The etch step CHF3(g) → CHF (on 1 O) + 2 F (each on 1 Ir) (CHF3 breaking its C-F bond) on adsorbate-free IrO2(110) (1.20 nm² slab cell) was studied in r²SCAN+rVV10 (remark: a structure isn't fully relaxed), where its ΔE_ZPE for the barrier measured from the adsorbed state equals -0.07 eV and its ZPE(TS) − ZPE(separated reactants) equals -0.03 eV.

Within r²SCAN+rVV10//rev-vdW-DF2, an adlayer of Me-amd on Co/Si-terminated CoSi(100) (1.56 nm² cell, Me-amd: N,N'-dimethylacetamidinate) (remark: not checked against measurements; the slab's lower magnetic state isn't used) is found to have an adlayer formation energy per adsorbate at 0.6 nm⁻², from CH4(g), NH3(g) and H2(g) of 2.79 eV, an adlayer formation energy per adsorbate at 1.3 nm⁻², from CH4(g), NH3(g) and H2(g) of 2.82 eV, an adlayer formation energy per adsorbate at 1.9 nm⁻², from CH4(g), NH3(g) and H2(g) of 2.85 eV, an adlayer formation energy per adsorbate at 2.6 nm⁻², from CH4(g), NH3(g) and H2(g) of 2.87 eV, an adlayer formation energy per adsorbate at 3.2 nm⁻², from CH4(g), NH3(g) and H2(g) of 3.14 eV and an adlayer formation energy per adsorbate at 3.8 nm⁻², from CH4(g), NH3(g) and H2(g) of 3.28 eV.